{"compound": "Mo(110) (clean surface)", "system": "reaction Hacac → C5H7O2* + H* (by C-H scission; Hacac = acetylacetone (enol)), 1.12 nm² cell", "method": "r²SCAN+rVV10", "Bader charge on the reacting Mo atom in the transition state [e]": 0.27, "Bader charge on the reacting C atom in the transition state [e]": -0.12, "Bader charge on the reacting H atom in the transition state [e]": -0.18}